r²SCAN run on Zr3NbN4 in Pm-3m, No. 221 finished: lowest optical-branch frequency at the BZ center (negative for an imaginary mode) = 142.2 cm-1
HSE06 run on MgLaAl2 in P4/mmm, No. 123 finished: lowest optical-branch frequency at the BZ center (negative for an imaginary mode) = 92.08 cm-1
PBEsol run on MgSiAs2 in Pna2_1, No. 33 finished: lowest optical-branch frequency at the BZ center (negative for an imaginary mode) = 56.25 cm-1, average high-frequency dielectric constant = 10.14, zero-frequency electronic refractive index (directional average) = 3.184
PBEsol run on CaO2 in Pna2_1, No. 33, ε_biax = -3% in the (001) plane finished: lowest optical-branch frequency at the BZ center (negative for an imaginary mode) = 130.4 cm-1, average high-frequency dielectric constant = 3.568, zero-frequency electronic refractive index (directional average) = 1.889 [observed: unstrained CaO2 (tetragonal, I4/mmm): refractive index = 1.895 (at 589 nm)]
MACE-MPA-0 (machine-learned potential) run on FeB-type HfSi in Pnma, +1.5% biaxial strain in the (100) plane, other dimensions held finished: lowest optical-branch frequency at the BZ center (negative for an imaginary mode) = 79.54 cm-1
PET-MAD-S 1.6 (machine-learned potential) run on Ir2CuZn in P4mm, No. 99 finished: lowest optical-branch frequency at the BZ center (negative for an imaginary mode) = 106.8 cm-1
PET-OMat-S (machine-learned potential) run on BaCaZn2In2 in P-3m1, No. 164 finished: lowest optical-branch frequency at the BZ center (negative for an imaginary mode) = 55.93 cm-1
PBEsol run on Y2PtCuAl4 in Amm2, No. 38 finished: lowest optical-branch frequency at the BZ center (negative for an imaginary mode) = 105.0 cm-1, e-ph coupling constant = 0.209, electron mean free path at 300 K = 11.58 nm
MACE-MPA-0 (machine-learned potential) run on WMo4C5 in P-6m2, No. 187 finished: lowest optical-branch frequency at the BZ center (negative for an imaginary mode) = 75.22 cm-1
r²SCAN run on SrLa2O2F4 in I4/mmm, No. 139 finished: lowest optical-branch frequency at the BZ center (negative for an imaginary mode) = 32.53 cm-1, average high-frequency dielectric constant = 3.226, zero-frequency electronic refractive index (directional average) = 1.796, linear birefringence (e-ray index minus o-ray index) = -0.040
PET-MAD-S 1.6 (machine-learned potential) run on NbCoMo4 in Cmm2, +2.4% biaxial strain in the (001) plane finished: lowest optical-branch frequency at the BZ center (negative for an imaginary mode) = 52.23 cm-1
PET-OMat-S (machine-learned potential) run on YZr2N3 in P-3m1, No. 164 finished: lowest optical-branch frequency at the BZ center (negative for an imaginary mode) = 136.7 cm-1
r²SCAN run on Ti3NiPd2Ge3 in Amm2, No. 38, +4.5% [100] uniaxial strain, lateral dimensions fixed finished: lowest optical-branch frequency at the BZ center (negative for an imaginary mode) = 75.03 cm-1
r²SCAN run on rutile-type RuO2 finished: lowest optical-branch frequency at the BZ center (negative for an imaginary mode) = 182.1 cm-1
PET-OMat-S (machine-learned potential) run on Ti2ZrNi4Sb4 in I-42m, +3% shear strain between [100] and [001] finished: lowest optical-branch frequency at the BZ center (negative for an imaginary mode) = 91.58 cm-1
PET-OMat-S (machine-learned potential) run on MgZnGe2As4 in Pc, No. 7 finished: lowest optical-branch frequency at the BZ center (negative for an imaginary mode) = 48.02 cm-1
HSE06 run on Sr2Mg2SiGe in P4mm, No. 99, under uniaxial strain of -2.25% in the [110] direction finished: lowest optical-branch frequency at the BZ center (negative for an imaginary mode) = 93.84 cm-1
PBEsol run on Li3H3As2 in Pm, No. 6 finished: lowest optical-branch frequency at the BZ center (negative for an imaginary mode) = -182.3 cm-1, average high-frequency dielectric constant = 5.281, zero-frequency electronic refractive index (directional average) = 2.298
PBEsol run on Cd3HgSb4As4 in R3m, No. 160, ε_biax = +4.5% in the (0001) plane finished: lowest optical-branch frequency at the BZ center (negative for an imaginary mode) = 30.80 cm-1
PBEsol run on SrIn5 in P6/mmm, No. 191, +2.25% shear, axes [11-20] and [0001] finished: lowest optical-branch frequency at the BZ center (negative for an imaginary mode) = 34.50 cm-1
PBEsol run on antiperovskite Sr3SnO in Pm-3m, No. 221, ε_biax = -2.4% in the (001) plane finished: lowest optical-branch frequency at the BZ center (negative for an imaginary mode) = 82.15 cm-1
MACE-MPA-0 (machine-learned potential) run on RhCuTe4 in P2/m, No. 10, external pressure of 8 GPa finished: lowest optical-branch frequency at the BZ center (negative for an imaginary mode) = 73.28 cm-1
HSE06 run on CaCuMgSi2 in I-4m2, No. 119, same cell size and shape as CaAgMgSi2 finished: lowest optical-branch frequency at the BZ center (negative for an imaginary mode) = 102.7 cm-1
PBEsol run on Ba2Li3Ge in R-3m, No. 166 finished: lowest optical-branch frequency at the BZ center (negative for an imaginary mode) = 58.49 cm-1